Compound, Space group, Case, Functional, Result
C10H6Br2N2O4, P-1, -, LDA, calculated smallest direct gap 1.231 eV
C8H4N2, P21/c, 4.5 GPa, r²SCAN, calculated smallest direct gap 2.991 eV
BaCF, C2/m, -, r²SCAN, calculated smallest direct gap 3.736 eV
Ruddlesden–Popper Li2Nb2O7Sr, I4/mmm, biaxially strained by -0.5% in the (001) plane, GGA-PBEsol, calculated smallest direct gap 2.013 eV
C10H2Cl2O2S2, P21/c, 2 GPa, N12-SX, calculated smallest direct gap 1.244 eV
C5H8O3S2, P21/c, 2 GPa, r²SCAN+D3(BJ), calculated smallest direct gap 3.148 eV
Ga2Al3PAs4, Imm2, -, HSE, calculated smallest direct gap 2.077 eV
O2Se, Pmc21, -, HSE06+D3, calculated smallest direct gap 5.545 eV; median optical transition energy E_med 9.161 eV
Cd4SnSiO8, P2/m, at 6 GPa, optB88-vdW, calculated smallest direct gap 0.767 eV
GaInO6W, P-31c, -1.5% [0001] uniaxial strain, SCAN, calculated smallest direct gap 3.126 eV
Sb2Sr2Zn, Cmc21, -, HSEsol, calculated smallest direct gap 1.077 eV
Pb4SnSe3Te2, I4mm, +1% biaxial strain in the (001) plane, HSE, calculated smallest direct gap 0.706 eV; E_strained − E_unstrained 2.213 meV per atom; mean in-plane stress σ∥ (positive = tensile) 1.141 GPa